Simulation summary

amorphous InGaZnO4, O atom (bonded to 1 In, 1 Ga and 1 Zn; to 2 In, 1 Ga and 1 Zn without the defect; 3.12 Å from the defect) at an O vacancy (charge 0; the missing O was bonded to 2 In, 1 Ga and 1 Zn; nearest metals In at 1.9 Å, Zn at 2.0 Å, Ga at 2.0 Å, In at 2.1 Å and Zn at 3.3 Å) by HSE06 on r2SCAN geometries (remark: such values missed their lab check; a learned potential made the glass) → quadrupole coupling C_Q of ¹⁷O 4.85 MHz
amorphous In-Ga oxide (In:Ga = 3:1), O atom (bonded to 4 In at 2.10 to 2.24 Å), defect-free, quenched sample 4 by LAK on r2SCAN geometries (remark: such values missed their lab check; a learned potential made the glass) → quadrupole coupling C_Q of ¹⁷O -1.80 MHz
amorphous oxide of In and Ga in the atomic ratio 1:1, O atom (bonded to 3 In; 2.98 Å from the defect) at interstitial H (charge -1; as a hydroxyl; nearest metals Ga at 2.5 Å, In at 2.6 Å, In at 2.8 Å, In at 2.9 Å and In at 3.0 Å) by LAK on r2SCAN geometries (remark: such values missed their lab check; a learned potential made the glass; metals trap two of the electrons, and in HSE06 such forms are almost never as stable as charge +1; includes a lasting rearrangement of the glass) → quadrupole coupling C_Q of ¹⁷O 3.19 MHz
non-crystalline In–Ga–Zn oxide with [In]:[Ga]:[Zn] = 1:2:1, O atom (bonded to 1 In, 1 Ga and 1 Zn; 3.36 Å from the defect) at interstitial H (charge +1; as a hydroxyl; nearest metals In at 2.5 Å, Ga at 2.5 Å, In at 2.6 Å, Ga at 3.0 Å and Ga at 3.0 Å) by HSE06 on r2SCAN geometries (remark: such values missed their lab check; a learned potential made the glass; includes a lasting rearrangement of the glass) → quadrupole coupling C_Q of ¹⁷O 6.02 MHz
non-crystalline In–Ga–Zn oxide with [In]:[Ga]:[Zn] = 2:2:1, O atom (bonded to 1 In and 2 Ga at 1.88 to 2.19 Å), defect-free, quenched sample 6 by r²SCAN (remark: such values missed their lab check; a learned potential made the glass) → quadrupole coupling C_Q of ¹⁷O 3.54 MHz, field-gradient asymmetry η 0.22
non-crystalline In–Ga–Zn oxide with [In]:[Ga]:[Zn] = 5:1:3, O atom (bonded to 2 In and 1 Zn; to 3 In and 1 Zn without the defect; 3.50 Å from the defect) at interstitial H (charge -1; as H on metal; nearest metals Zn at 1.7 Å, In at 1.7 Å, Zn at 2.5 Å, In at 3.1 Å and In at 3.3 Å) by HSE06 on r2SCAN geometries (remark: such values missed their lab check; a learned potential made the glass; usually not the lowest form at this charge) → quadrupole coupling C_Q of ¹⁷O 4.59 MHz
non-crystalline In–Ga–Zn oxide with [In]:[Ga]:[Zn] = 1:1:4, O atom (bonded to 3 In and 1 Zn; to 3 In and 2 Zn without the defect; 3.23 Å from the defect) at an O vacancy holding two H (charge +2; as one H on metal and a hydroxyl; the missing O was bonded to 1 In and 3 Zn; nearest metals Zn at 1.9 Å, Zn at 2.0 Å, Zn at 2.4 Å, In at 2.6 Å and Ga at 3.1 Å) by HSE06 on r2SCAN geometries (remark: such values missed their lab check; a learned potential made the glass) → quadrupole coupling C_Q of ¹⁷O -0.80 MHz
In2O3 in the amorphous phase, O atom (bonded to 4 In at 2.15 to 2.35 Å) (the higher in coupling of 2 such), defect-free, quenched sample 1 by r2SCAN with semicore states (remark: such values missed their lab check; a learned potential made the glass) → quadrupole coupling C_Q of ¹⁷O 3.64 MHz
non-crystalline In–Ga–Zn oxide with [In]:[Ga]:[Zn] = 1:3:2, O atom (bonded to 1 In, 2 Ga and 1 Zn; to 2 In and 2 Ga without the defect; 3.39 Å from the defect) at an O vacancy (charge +2; the missing O was bonded to 1 In, 1 Ga and 1 Zn; nearest metals Zn at 2.4 Å, In at 2.5 Å, Ga at 2.8 Å, Zn at 3.1 Å and Zn at 3.3 Å) by LAK on r2SCAN geometries (remark: such values missed their lab check; a learned potential made the glass) → quadrupole coupling C_Q of ¹⁷O 2.75 MHz
amorphous In-Ga-Zn oxide (In:Ga:Zn = 1:1:2), O atom (bonded to 1 In and 3 Zn; 2.63 Å from the defect) at an O vacancy holding one H (charge -1; as H on metal; the missing O was bonded to 2 In and 2 Zn; nearest metals Zn at 1.6 Å, In at 1.9 Å, Zn at 2.3 Å, In at 2.8 Å and Zn at 3.5 Å) by HSE06 on r2SCAN geometries (remark: such values missed their lab check; a learned potential made the glass; metals trap two of the electrons, and in HSE06 such forms are almost never as stable as charge +1) → quadrupole coupling C_Q of ¹⁷O -2.07 MHz
amorphous In-Ga-Zn oxide (In:Ga:Zn = 3:1:2), O atom (bonded to 3 In and 1 Ga; 3.08 Å from the defect) at an O vacancy holding one H (charge -1; as H on metal; the missing O was bonded to 2 In, 1 Ga and 1 Zn; nearest metals Ga at 1.9 Å, Zn at 1.9 Å, In at 2.1 Å, In at 2.3 Å and In at 3.7 Å) by r²SCAN (remark: such values missed their lab check; a learned potential made the glass; metals trap two of the electrons, and in HSE06 such forms are almost never as stable as charge +1; the sign means little, as η is near 1) → quadrupole coupling C_Q of ¹⁷O 3.18 MHz, field-gradient asymmetry η 0.97
non-crystalline In–Ga–Zn oxide with [In]:[Ga]:[Zn] = 1:3:6, O atom (bonded to 1 Ga and 2 Zn at 1.83 to 1.94 Å), defect-free, quenched sample 3 by LAK on r2SCAN geometries (remark: such values missed their lab check; a learned potential made the glass) → quadrupole coupling C_Q of ¹⁷O 4.94 MHz